LaPd3Au9 (C2/m) by r2SCAN → B0 133 GPa
Te3Se4 (C2/c) by r2SCAN+rVV10 → B0 22 GPa
ZnGaGeN3 (P21) by r2SCAN → B0 190 GPa
Pd2CuZn2Ga (Pmc21) by r2SCAN → B0 151 GPa
Cu2Ga4Bi (I4/mmm) by PBEsol → B0 77 GPa
ZrMo6S8 (P-1) by r2SCAN → B0 92 GPa
YRuBeB (Pna21) by r2SCAN → B0 154 GPa
Ca3Ni2Ga3 (Cmcm, no. 63) by r2SCAN → B0 57 GPa
CaHf5TiTaCo7Sb7As (R3m, no. 160) by PBEsol → B0 128 GPa
ordered Na0.5Li0.5C6 (P6/mmm, no. 191) by r2SCAN → B0 150 GPa
Tb4ZrAl15 (R-3m, no. 166) by r2SCAN → B0 86 GPa
BaBi7O (P-3m1, no. 164) by r2SCAN → B0 26 GPa
Y4CoGa3W4O24 (P1) by r2SCAN+rVV10 → B0 193 GPa
CaBeGe (P6_3/mmc, no. 194) by r2SCAN → B0 63 GPa
ZnGa2As2S (Imm2) by r2SCAN → B0 72 GPa
Ca2CrRuO6 (P21/c) by r2SCAN+U → B0 185 GPa
Sr3Ir2O8 (P21/m) by r2SCAN → B0 88 GPa
LiRu7Rh4 (P-6m2, no. 187) by r2SCAN → B0 240 GPa
ScSbS3 (P2_1/m, no. 11) by r2SCAN+rVV10 → B0 36 GPa
MgCuAs (P4/nmm, no. 129) by r2SCAN → B0 87 GPa
RuO2H (P2_1, no. 4) by r2SCAN → B0 214 GPa
InAlO3 (Pnma, no. 62) by r2SCAN → B0 220 GPa
K2SnSi3O9·H2O (P2_1/c, no. 14) by r2SCAN → B0 50 GPa
Zr2AsTe2 (R-3m) by r2SCAN+D4 → B0 39 GPa
Hf2(CN2)N2 (P-3m1, no. 164) by r2SCAN → B0 179 GPa
ordered AgIn0.5Al0.5Te2 (P222_1, no. 17) by r2SCAN → B0 44 GPa
BaSc2Si2O8 (R-3) by r2SCAN → B0 64 GPa
CaPrCo4P4 (P4/mmm, no. 123) by r2SCAN → B0 108 GPa
Ra3Bi4O12 (P4/mmm, no. 123) by PBEsol → B0 105 GPa
Nb19Ge5 (P2/m, no. 10) by r2SCAN → B0 180 GPa
MgSe2 (Pnnm, no. 58) by r2SCAN+rVV10 → B0 56 GPa
CuV2O6 (Pbcn) by PBEsol → B0 155 GPa